First-principles data

Calculations on TiTaN in P4/nmm with PBEsol yield a density of states within about 0.4 eV of the Fermi energy of 0.504 states/eV per atom.

Calculations on MgScPd4Ga2 in R-3m with HSE06 yield a density of states within about 0.4 eV of the Fermi energy of 0.343 states/eV per atom.

Calculations on a neutral Sb-on-In antisite (next to 4 Au, 3 In and 3 Sn) in Au4In4Sn3Sb in P1 (36-atom cell) with r2SCAN yield a density of states within about 0.4 eV of the Fermi energy of 0.373 states/eV per atom.

Calculations on Ca₂Fe₂P₂CN in Imma with r2SCAN+rVV10 yield a density of states within about 0.4 eV of the Fermi energy of 0.265 states/eV per atom, a spin polarization P close to the Fermi level of -3.28 %, a largest atomic spin magnetic moment of 1.853 Bohr magnetons and a ΔH_mix relative to CaFePN (P4/nmm) and CaFePC (P4/nmm) of -15.94 meV atom⁻¹.

With HISS, we obtain for Ta₅Mo₄ in P-3m1 a density of states within about 0.4 eV of the Fermi energy of 0.642 states/eV per atom.

Calculations on a Te dopant on a S site (site 3 of 3) in enargite-type Cu₃SbS₄ (substituted fraction x = 1/16) with r2SCAN+D4+SOC yield a density of states within about 0.4 eV of the Fermi energy of 0.235 states/eV per atom.

With PBEsol, we obtain for a B dopant on an As site in enargite Cu₃AsS₄ (substituted fraction x = 1/4) a density of states within about 0.4 eV of the Fermi energy of 0.375 states/eV per atom.

With HISS, we obtain for a neutral vacant Rh site (next to 3 Cu and 9 Rh) in Rh₃Cu in P-6m2 (calculated in a cell of 36 atoms) (remark: doubtful: the average over energy may be far from the value at the Fermi level itself, and can even change the other way) a density of states within about 0.4 eV of the Fermi energy of 0.871 states/eV per atom.

With SG4, we obtain for Ge₃SiC₄ in Pm a density of states within about 0.4 eV of the Fermi energy of 0.234 states/eV per atom.

With r2SCAN, we obtain for Sr₂MoAgO₆ in C2/m a density of states within about 0.4 eV of the Fermi energy of 0.213 states/eV per atom.

Calculations on an Y dopant on a Zr site in ZrPtGa in P-62c (substituted fraction x = 1/12) with PBEsol yield a density of states within about 0.4 eV of the Fermi energy of 0.411 states/eV per atom.

Calculations on Y₆In₂NO in Fm-3m with r2SCAN yield a density of states within about 0.4 eV of the Fermi energy of 0.463 states/eV per atom.

Calculations on a Ge dopant on a Sn site in Mg₃RuPd₂Sn₃ in P-62m (substituted fraction x = 1/9) with optB88-vdW yield a density of states within about 0.4 eV of the Fermi energy of 0.429 states/eV per atom.

Calculations on an Ag dopant on a Si site in Pt₂Si in I4/mmm (substituted fraction x = 1/8) with mBEEF yield a density of states within about 0.4 eV of the Fermi energy of 0.255 states/eV per atom.

With LDA, we obtain for Os substituting for Fe in FeSi in Pm-3m (12.5% Os) a density of states within about 0.4 eV of the Fermi energy of 0.444 states/eV per atom.

With GFN1-xTB (tight binding), we obtain for Ge3Si3C4 in Imm2 a density of states within about 0.4 eV of the Fermi energy of 0.136 states/eV per atom.

With HSE06, we obtain for Co₂NiPt₂ in Amm2 a density of states within about 0.4 eV of the Fermi energy of 0.389 states/eV per atom, a spin polarization P close to the Fermi level of -41.27 % and a largest atomic spin magnetic moment of 2.315 Bohr magnetons.

With r2SCAN, we obtain for neutral Ga on the Ni site in VNiGa in P6₃/mmc (calculated in a cell of 36 atoms) a density of states within about 0.4 eV of the Fermi energy of 0.980 states/eV per atom.

Calculations on Y4Zn3Al in Pmmm with HSE12s yield a density of states within about 0.4 eV of the Fermi energy of 0.608 states/eV per atom.

With TASK, we obtain for a neutral vacant Hf site in HfInSe₂ in R3m (calculated in a cell of 28 atoms) a density of states within about 0.4 eV of the Fermi energy of 0.224 states/eV per atom.

Calculations on a neutral vacant O site in NiCo₂O₄ in I4₁/amd (calculated in a cell of 28 atoms) with PBEsol yield a density of states within about 0.4 eV of the Fermi energy of 0.681 states/eV per atom, a spin polarization P close to the Fermi level of -53.11 %, a total magnetization of the cell of 7.999 Bohr magnetons and a largest atomic spin magnetic moment of 1.244 Bohr magnetons.

With r2SCAN, we obtain for a Hg dopant on a Zn site (9-fold site) in Ca₃PtZn₃ in P-1 (substituted fraction x = 1/12) a density of states within about 0.4 eV of the Fermi energy of 0.564 states/eV per atom.

With MS-PBEl, we obtain for LaPtAs in P63/mmc a density of states within about 0.4 eV of the Fermi energy of 0.348 states/eV per atom.

With r2SCAN+rVV10, we obtain for Ag substituting for Cu in PtCuTe4 in P2/m (1 in 8) a density of states within about 0.4 eV of the Fermi energy of 0.492 states/eV per atom.